r²SCAN predicts that Hf0.5Zr0.5O2:Tb (18.8 cat%) in the monoclinic P21/c phase with compensating V_O on 4.69% of sites (relaxed lattice parameters and positions (zero stress), one Hf13Zr13Tb6O61 SQS, no configurational averaging) has a mean strain-clamped static permittivity, electronic plus ionic of 18.3, a smallest principal component of the clamped static dielectric tensor of 16.1, a middle principal static relative permittivity at fixed strain of 18.9 and a largest principal static dielectric constant at fixed strain of 19.9.

r²SCAN+rVV10 with PBEsol's Born charges and ε∞ predicts that Ruddlesden-Popper Ba4Zr3O10 ((001) film at +2% biaxial strain, space group Cmce, the ideal Ruddlesden-Popper cell's axes a ≤ b, single domain at 0 K and fixed strain) (remark: not checked against measurements) has a mean static dielectric constant ε0 of 65.6, an out-of-plane ε(0) of 24.2, a static κ along the a axis of 86.3, a static dielectric tensor component εbb of 86.3 and a c-axis static dielectric constant of 24.2.

PBEsol gives N-doped tetragonal (P42/nmc) Hf0.5Zr0.5O2 with N on 3.12% of anion sites and charge-compensating O vacancies on 1.56% of O sites (in-plane lattice fixed to the polar phase's (111) plane at 0% biaxial strain, most stable orientation of this phase, one Hf16Zr16O61N2 special quasirandom structure) (remark: the same calculation in r2SCAN+rVV10 missed its lab check; linear only in small fields) a mean strain-clamped static permittivity, electronic plus ionic of 63.0, a strain-clamped static relative permittivity normal to the film, c axis at about 55° to the normal of 75.0, a smallest principal component of the clamped static dielectric tensor of 20.9, a middle principal static relative permittivity at fixed strain of 69.0 and a largest principal static dielectric constant at fixed strain of 99.0.

LDA predicts that polar orthorhombic (Pca21) HfO2 with Ba on 6.25% of the cation sites and W on 6.25% of the cation sites (relaxed lattice parameters and positions (zero stress), one Hf28Ba2W2O64 SQS, no configurational averaging) has a mean strain-clamped static permittivity, electronic plus ionic of 25.2, a static k value along the long a-axis at fixed strain of 22.1, a b-axis static k value at fixed strain of 28.9 and a static relative permittivity εr along the polar c-axis at constant strain of 24.6.

r²SCAN+rVV10 predicts that monoclinic (P21/c) Hf0.5Zr0.5O2 with Sr on 6.25% of the cation sites and compensating vacancies on 3.12% of the O sites (clamped to the polar phase's (001) plane at +2% biaxial strain, in its own lowest orientation, one quasi-random Hf15Zr15Sr2O62 cell) (remark: not checked against measurements) has a mean strain-clamped static permittivity, electronic plus ionic of 18.5, an out-of-plane static dielectric constant at constant strain, long and twofold axes lying in the film plane of 20.6, an average high-frequency dielectric constant ε∞ of 4.60, a smallest principal component of the clamped static dielectric tensor of 15.8, a middle principal static relative permittivity at fixed strain of 19.0 and a largest principal static dielectric constant at fixed strain of 20.7.

PBEsol predicts that rock-salt CaO with 4 Be for Ca in 16 formula units (one quasi-random cell, stress-free, space group P1, pseudocubic axes a ≤ b ≤ c, single domain at 0 K and fixed strain) (remark: the same calculation in r2SCAN+rVV10 missed its lab check) has a mean static dielectric constant ε0 of 11.7, a static κ along the a axis of 10.7, a static dielectric tensor component εbb of 12.2 and a c-axis static dielectric constant of 12.1.

PBEsol gives the 8-formula-unit SrTiO3 perovskite supercell with 1 Ba substituted for Sr and 1 Hf for Ti (one quasi-random cell, stress-free, space group R3, pseudocubic axes a ≤ b ≤ c, single domain at 0 K and fixed strain) (remark: the same calculation in r2SCAN+rVV10 missed its lab check; the cell is polar, so this may be a frozen ferroelectric's response; omits the quantum motion that keeps real SrTiO3 non-polar) a mean static dielectric constant ε0 of 88.3, a static κ along the a axis of 88.3, a static dielectric tensor component εbb of 88.3 and a c-axis static dielectric constant of 88.3.

LDA predicts that the 8-formula-unit KTaO3 perovskite supercell with 6 Nb substituted for Ta (single SQS realization, stress-free, space group Cm, pseudocubic a ≤ b ≤ c, single-domain, 0 K, fixed-strain (clamped) response) (remark: the same calculation in r2SCAN+rVV10 missed its lab check; functionals disagree over twofold along one direction; the cell is polar, so this may be a frozen ferroelectric's response; one mode may be slightly unstable; the soft mode is very sensitive to the pseudopotentials) has a mean static dielectric constant ε0 of 129, a static κ along the a axis of 155, a static dielectric tensor component εbb of 155 and a c-axis static dielectric constant of 78.0.

HSE06 predicts that ZrO2, tetragonal, S.G. P42/nmc, cation sites 6.25% Ca and 12.5% Ta (relaxed lattice parameters and positions (zero stress), one Zr26Ta4Ca2O64 SQS, no configurational averaging) (remark: the same calculation in r2SCAN+rVV10 missed its lab check; the tetragonal cell is distorted, and is tetragonal only on average; the cell is held, and may deform if free; linear only in small fields; functionals disagree widely) has a mean strain-clamped static permittivity, electronic plus ionic of 31.2, a smallest principal component of the clamped static dielectric tensor of 20.4, a middle principal static relative permittivity at fixed strain of 33.9 and a largest principal static dielectric constant at fixed strain of 39.2.

r²SCAN predicts that cation–anion co-doped tetragonal ZrO2 (P42/nmc) with Y on 6.25% of cation sites and Cl on 3.12% of anion sites (relaxed lattice parameters and positions (zero stress), one Zr30Y2O62Cl2 SQS, no configurational averaging) (remark: the same calculation in r2SCAN+rVV10 missed its lab check; the tetragonal cell is distorted, and is tetragonal only on average; linear only in small fields) has a mean strain-clamped static permittivity, electronic plus ionic of 43.5, a smallest principal component of the clamped static dielectric tensor of 19.4, a middle principal static relative permittivity at fixed strain of 43.2 and a largest principal static dielectric constant at fixed strain of 67.9.

r²SCAN+rVV10 predicts that tetragonal (P42/nmc) HfO2 with La on 6.25% of the cation sites and W on 3.12% of the cation sites (stress-free, one quasi-random Hf29La2WO64 cell) (remark: this method missed its lab check; the tetragonal cell is distorted, and is tetragonal only on average) has a mean strain-clamped static permittivity, electronic plus ionic of 47.1, a smallest principal component of the clamped static dielectric tensor of 22.0, a middle principal static relative permittivity at fixed strain of 43.2 and a largest principal static dielectric constant at fixed strain of 76.3.

PBEsol gives NaCl-type MgO supercell (16 f.u.) with 2 Ga substituting for Mg and 1 Mg vacancy (lowest-energy arrangement found, stress-free relaxation, SG I4/mmm, pseudocubic axes chosen so a ≤ b ≤ c, single domain at 0 K with strain fixed) (remark: the same calculation in r2SCAN+rVV10 missed its lab check; r2SCAN+rVV10 misses the rise in permittivity seen in real (Be,Mg)O films) a mean static dielectric constant ε0 of 12.3, a static κ along the a axis of 10.6, a static dielectric tensor component εbb of 10.6 and a c-axis static dielectric constant of 15.7.